First-principles data

Q: What does LC-ωPBE-D3(BJ)/SMD//B3LYP-D4 give for the oxidation of the Ge–Ge bond in the Ge model cluster GeH2(GeH3)-GeH3 by aqueous H2O2 (single-step oxidation, etchant concentration 1 mol L⁻¹, no added explicit H2O) (remark: this method missed its lab check; a closed shell was kept, though an open one is lower)?
A: The ΔG‡ (separated-reactant reference), 2 Ge-O bonds form while Ge-Ge and O-O break and H transfers, 25 °C is 221.5 kJ/mol.

Q: What does TASK give for missing O atom near the interface of amorphous SiO2 with amorphous InGaZnO4, atomistic model 2 (0.4 Å into the a-SiO2 from interface 1) (remark: one site in one model; a metastable level in HSE06; includes a wider rearrangement of the stack; an unsure charge correction; the same calculation in HSE06 missed its lab check)?
A: The thermodynamic transition level ε(+2/+1) relative to the valence band maximum of amorphous InGaZnO4 is 0.87 eV.

Q: What does ωB97M-V//ωB97X-D3(BJ) give for the gas-phase dissociation Hf(iPr)(NMe2)3⁻ → Hf(iPr)(NMe2)2⁻ + NMe2 (remark: not checked against measurements; the ion is at best metastable)?
A: The ΔE_diss(0 K) is 3.43 eV.

Task: estimate the r2SCAN+rVV10 result for HfO2 (polar orthorhombic, No. 29) doped with Sr and Ta on 3.12% and 6.25% of the cation sites respectively (zero stress, single Hf29Ta2SrO64 SQS, homogeneous polarization switching via the tetragonal phase).
Answer: mean anion displacement relative to the cations 0.574 Å and Z* of an anion averaged over its travel -1.95 e

Task: estimate the DFT (r2SCAN) result for an O atom (neighbours Ga at 1.88 Å (which has 4 O), Zn at 1.99 Å (4 O), Zn at 2.08 Å (5 O), Zn at 2.20 Å (4 O); 2.79 Å from the defect) at an O vacancy (charge 0; the missing O was bonded to 2 In and 2 Zn; nearest metals Zn at 1.4 Å, In at 1.8 Å, Zn at 2.3 Å, In at 3.1 Å and Zn at 3.2 Å) in amorphous oxide with a metal composition of In:Ga:Zn = 1:3:2 (remark: such values missed their lab check; a learned potential made the glass).
Answer: ¹⁷O quadrupole coupling constant (C_Q) 3.70 MHz and EFG asymmetry parameter η 0.63

Task: estimate the r2SCAN ΔSCF on r2SCAN+rVV10 geometries result for a Pt atom (in C8H12Pt; bonded to 3 C, and to N of the surface) of reacted Pt(MeCp)Me3 (split into C9H15Pt (on N and Si) and H (on N)) on bare β-Si3N4(0001) (coverage 0.67 per nm²) (remark: its lab check passed, but had no case like this; the surface is metastable, as it has a lower form; its calibration, in a metal, may not carry over; other products may be lower; less sure for a transition metal in a compound).
Answer: Pt 4f7/2 core-level binding energy (CLBE, from the surface's pre-adsorption vacuum level, aligned to one measured peak) 78.92 eV

Q: What does RPBE//r2SCAN+rVV10 give for a neutral S atom on Si's site in clean Si(001)-2×1 treated in a periodic cell of four dimers (lateral cell area of 1.18 nm²) (remark: r2SCAN+rVV10 missed its lab check)?
A: The E(top layer) − E(layer 9) is -2.94 eV, the energy change on moving the atom from the ninth to the second layer is -1.04 eV, the energy of the atom in the third layer between the dimer rows relative to the ninth layer is -0.28 eV and the E_seg(9→3), site below a dimer row, negative = favourable is -0.99 eV.

Task: estimate the rev-vdW-DF2 result for a monolayer of SnSe2 atop a polar Al2Se3 monolayer isostructural with α-In2Se3 (1×1 cell on a 1×1 polar layer, mismatch taken up by the polar layer, as its dipole flips from pointing away from SnSe2 to pointing at it) (remark: not checked against measurements; rough, as the gap is nearly or fully closed).
Answer: change in electrostatic potential difference (top vacuum minus bottom vacuum) 3.093 V, ΔCBO (SnSe2 CBM − polar-layer CBM) -1.605 eV and change in the average electrostatic potential at the SnSe2 atoms relative to that at the polar-layer atoms 1.422 V

Task: estimate the DFT (r2SCAN) result for Be-substituted GaP (F-43m, Ga-site dopant fraction 6.25%, dopant concentration 1.5×10²¹ cm⁻³) (neutral dopants arranged periodically, fixed undoped r2SCAN cell, without spin-orbit interaction) (remark: not checked against measurements).
Answer: calculated undoped host band gap 1.848 eV

Q: What does r2SCAN ΔSCF give for Cu on Ga's site next to Si on Ga's site in zinc-blende GaAs (F-43m) (charge -1, atom: As with 1 Cu at 2.37 Å, 1 Si at 2.37 Å and 2 Ga at 2.46 Å, 2.4 Å from the defect) (remark: such values missed their lab check; one k-point can split like atoms by about 0.3 eV)?
A: The As 3d binding energy shift with respect to the pristine bulk is -0.29 eV, the As 3d BE shift due to initial-state effects, relative to the perfect lattice is -0.32 eV and the screening contribution to the As 3d binding-energy shift with respect to the pristine crystal is 0.03 eV.

Task: estimate the DFT (r2SCAN) result for a Bi dopant on an Al site in RuAl (ruthenium aluminide) (Pm-3m, cubic).
Answer: Bi Bader charge 0.35 e, magnetic moment on the Bi atom 0 μ_B, relaxation volume 10.1 Å³, minimum Bi-Ru distance 2.64 Å and minimum Bi-Al distance 3.06 Å

Q: What does hybrid DFT (HSE06) give for a Ca dopant on an Al site paired with the Cu interstitial in corundum (alumina) (charge +1, spin 1/2, about C1 symmetry, nucleus: O with 1 Cu at 1.86 Å, 3 Al at 1.87 to 2.08 Å and 1 Ca at 2.31 Å, 1.86 Å from the atom with the most spin)?
A: The p contribution to the site's PAW-sphere spin magnetisation is 0.089 electrons.

Q: What does rev-vdW-DF2//r2SCAN+rVV10 give for MgCp2 adsorbed on fluorinated rutile SnO2(110), with 4.7 terminal F and 4.7 bridging F per nm² (coverage 0.78 per nm², reacted: its Mg on 2 F and 1 O, rearranged, and in the adsorbate 6 Mg-C bonds opened and 1 C-C bond formed) (remark: not checked against measurements; electrons probably enter the slab's conduction band, so it's sensitive to the cell and method; depends on the slab's thickness; other products may be lower)?
A: The reactive chemisorption energy, gas-phase reference (negative = exothermic) is -3.58 eV.

Q: What does PBEsol on HSE06 geometries give for a S dopant on a C site paired with a Si-site vacancy in 4H-silicon carbide (4H polytype, charge +1, spin 3/2, on the hexagonal site of Si and the quasi-cubic site of C, about Cs symmetry, nucleus: Si with 4 C at 1.84 to 1.89 Å, 1.84 Å from the atom with the most spin, mean of 4 alike) (remark: a state with opposed spins is lower; the ground state is unsure)?
A: The net spin within the atom's Voronoi cell is 0.014 electrons.

Q: What does HSE06//r2SCAN+rVV10 give for the removal of one surface atom as SiBr4(g) on Si(111) surface, reconstructed (2×2) with adatoms and rest atoms and initially bare, after adsorbing 5.9 HBr per square nanometre (A = 1.53 nm² per surface cell) (remark: not checked against measurements; a rebuilt layer, which a real surface needn't reach; an upper bound)?
A: The E_removal (easiest site found, any ligands from the surface) is 2.15 eV.

Q: What does r2SCAN+rVV10 give for the band of the antisymmetric Ti-Cl stretch of Cl bonded to Hf and Ti (mixed with the antisymmetric Hf-O stretch of OH bonded to two Hf; one mode per cell) at the reacting site after the step O-H* + TiCl4 → O-TiCl3* + HCl on hydroxylated monoclinic HfO2(-111), with 2.3 terminal OH and 2.3 bridging OH per nm² (1.3 nm² cell) (remark: the product may have lower forms)?
A: The mean bond distance of the stretching bonds is 2.332 Å and the Cartesian IFC between the bonded atoms in the bond direction is 7.7 eV/Å².

Task: estimate the r2SCAN+rVV10 result for a single adatom of W on Cu(100) with one quarter of its top-layer sites taken by Ta (remark: a lower site may have been missed; the adatom is metastable, as it's lower once it enters or rearranges the surface; the adatom is partly embedded, or the surface buckles under it; the added element's arrangement is assumed).
Answer: shortest distance to an Ta atom at the most stable adsorption site 2.35 Å, height above the topmost atom of the clean surface at the most stable adsorption site 1.19 Å, atoms-in-molecules (AIM) charge at the lowest-energy site 0.05 e and size of the adatom's Hirshfeld spin moment at its lowest-energy binding site 0.00 μ_B

Task: estimate the LAK on r2SCAN geometries result for an O atom (bonded to 4 Zn; 2.59 Å from the defect) at an O vacancy holding one H (charge +1; as H on metal; the missing O was bonded to 4 Zn; nearest metals Zn at 1.9 Å, Zn at 2.0 Å, Zn at 2.2 Å, Zn at 2.3 Å and Zn at 2.7 Å) in a-InZnO (In:Zn = 1:5) (remark: such values missed their lab check; a learned potential made the glass).
Answer: ¹⁷O quadrupole coupling constant (C_Q) -2.90 MHz

Q: What does optB88-vdW//rev-vdW-DF2 give for NH2NH adsorbed on the (10-15) surface of ruthenium precovered with 1.2 dmpd per nm² (1.69 nm² cell, dmpd: 2,4-dimethylpentadienyl) (remark: the same calculation in rev-vdW-DF2 missed its lab check on clean surfaces)?
A: The E_f (vs. NH3(g), H2(g)) is 0.21 eV.

Task: estimate the LAK on r2SCAN geometries result for an O atom (bonded to 1 In, 1 Ga and 1 Zn; 3.48 Å from the defect) at an O vacancy holding one H (charge -1; as H on metal; the missing O was bonded to 1 In, 1 Ga and 1 Zn; nearest metals Ga at 1.5 Å, Zn at 1.7 Å, In at 2.3 Å, Zn at 3.0 Å and Zn at 3.3 Å) in amorphous InGaZnO4 of low density (5.24 g/cm³) (remark: such values missed their lab check; a learned potential made the glass; it may ionize in a larger cell; metals trap two of the electrons, and in HSE06 such forms are almost never as stable as charge +1).
Answer: ¹⁷O quadrupole coupling constant (C_Q) 4.31 MHz

Q: What does RPBE give for a single Nb adatom on Ni(100) (remark: the same calculation in r2SCAN+rVV10 missed its lab check on metal adatoms)?
A: The E_ads (vs. isolated atom, negative = bound) is -5.634 eV.

Q: What does DD-r2SCAN give for Mg on a lattice site paired with the H interstitial in C (carbon) (Fd-3m, cubic) (ground-state configuration in each charge state) (remark: the spin is unsure)?
A: The (1+/0) level relative to the valence band maximum is 1.29 eV, the d(E_T − E_V)/dp, +1/0 level is -1 meV/GPa and the d(E_C − E_T)/dp, +1/0 level is 7 meV/GPa.

Q: What does HSE06 on r2SCAN geometries give for a Zn atom (bonded to 4 O; 3.44 Å from the defect) at an O vacancy holding one H (charge +1; as H on metal; the missing O was bonded to 1 Ga and 3 Zn; nearest metals Ga at 1.7 Å, Zn at 2.0 Å, Zn at 2.1 Å, Zn at 2.6 Å and Zn at 3.4 Å) in amorphous In-Ga-Zn oxide (In:Ga:Zn = 1:3:6) (remark: such values missed their lab check; a learned potential made the glass)?
A: The zinc-67 quadrupolar coupling C_Q is 18.0 MHz.

Task: estimate the PBEsol ΔSCF on r2SCAN+rVV10 geometries result for an Al atom (in C4H10AlO; bonded to C and O, and to 3 O of the surface) of reacted AlMe2(OiPr) (split into C4H10AlO (on Ga and O) and CH3 (on Ga)) on bare β-Ga2O3 (010) surface (adsorbed at a surface density of 0.73 × 10¹⁴ per cm²) (remark: not checked against measurements; the surface is metastable, as it has a lower form; other products may be lower).
Answer: Al 2p3/2 XPS chemical shift with respect to Al bound to O and 2 C in gas-phase dimethylaluminium isopropoxide -0.45 eV

Task: estimate the PBEsol ΔSCF on r2SCAN+rVV10 geometries result for a Cl atom (in Cl2HSi; bonded to Si, and to Ga of the surface) of reacted SiHCl3 (split into Cl2HSi (on Ga and N) and Cl (on Ga)) on clean GaN(10-10) surface (adsorbed at a surface density of 1.01 × 10¹⁴ per cm²) (remark: not checked against measurements; other products may be lower).
Answer: chemical shift ΔE_b of the chlorine 2p3/2 binding energy relative to chlorine bonded to silicon in SiHCl3 vapour -1.33 eV

Task: estimate the RPBE result for Sb at the Σ5 (210)[001] symmetric tilt grain boundary in bcc Mo (one solute atom per 0.89 nm²) (remark: only its sign in r2SCAN was checked against measurements).
Answer: Rice-Wang strengthening energy per solute atom (positive = strengthening, negative = embrittling), solute in its most stable site on either fracture surface -2.70 eV

Q: What does HSE06 ΔSCF give for a C atom (bonded to 1 H at 1.09 Å, 1 C at 1.70 Å and 2 Si at 1.85 Å; 4.1 Å from the defect's centre; 0.1 Å into the amorphous SiO2 from the interface at the Si face (0001) of 4H-SiC) at an O vacancy with added 2 H (charge +2; 1.3 Å into the amorphous SiO2 from the interface at the Si face (0001) of 4H-SiC) in a stack of nitrided SiO2/4H-SiC (polar faces) (remark: atoms' shifts narrowly missed their lab check; one small model of the interface)?
A: The defect-induced shift in the C 1s binding energy of the same atom is 2.32 eV.

Task: estimate the ωB97M-V/SMD//B3LYP-D4 result for the third TS in the aqueous-phase cleavage of the Si-Ge bond of SiH(GeH3)(OH)-GeH3 (a cluster model of SiGe) by HF2⁻ anion with NH4⁺ cation (3 further explicit waters, etchant at 1 mol/L, its parts already together, associative path; at this point: 3 H transfers).
Answer: partial charge on the central Si from IAO population analysis 1.30 e and intrinsic atomic orbital (IAO) charge of the departing germanium -0.14 e

Q: What does r2SCAN on HSE06 geometries give for Sn on In's site next to a vacancy of P in zinc-blende InP (F-43m) (charge +1, spin 1/2, about Cs symmetry, nucleus: In with 4 P at 2.55 to 2.57 Å, 7.27 Å from the atom with the most spin, mean of 2 alike) (remark: this charge is never the stable one; the isotropic part lacks core polarization; in a test radical the isotropic part was over 25% off the all-electron value)?
A: The isotropic hyperfine coupling constant a_iso for ¹¹⁵In is 89.7 MHz and the axial hyperfine parameter b for indium-115 (with A∥ = a + 2b) is 4.86 MHz.

Task: estimate the ωB97X-D3(BJ) result for the reactant complex of the gas-phase abstraction MoH2(EtCp)2 + OH → MoH2(cyclo[C(CH2CH2)CHCHCHCH])(EtCp) + H2O (multiplicity = 2).
Answer: ΔS(298 K, 1 bar) relative to separated reactants -136.6 J/(mol K), length of the additional Mo-O bond between the two reactants 2.01 Å, Mo–O Mayer BO (additional inter-reactant bond) 0.92, net charge of the first reactant fragment from Hirshfeld population analysis 0.25 e and integrated spin density on the atoms of reactant 1 1.00

Task: estimate the r2SCAN ΔSCF on r2SCAN+rVV10 geometries result for a Cl atom (in Cl3Si; bonded to Si, and to La of the surface; one of 3 alike) of reacted SiCl4 (split into Cl3Si (on La and O) and Cl (on La)) on clean hexagonal La2O3(0001) (adsorbed at a surface density of 0.83 × 10¹⁴ per cm²) (remark: its lab check passed, but had no case like this; other products may be lower; a little less sure, as it converged slowly).
Answer: Cl 2p3/2 core-level binding energy (CLBE, from the surface's pre-adsorption vacuum level, aligned to one measured peak) 205.32 eV

Q: What does hybrid DFT (HSE06) give for Zn on Hf's site near the interface of amorphous HfO2 on amorphous InGaZn4O7 (5.9 Å into the amorphous HfO2 from interface 1, at a site bonded to 6 O, Fermi level at the VBM of amorphous InGaZn4O7, against hcp Zn and hcp Hf) (remark: one site in one model; includes a wider rearrangement of the stack; not converged with the cell's size; a hybrid's energy for a metal is a doubtful reference; not checked against measurements)?
A: The formation energy, charge state 0 is 9.32 eV.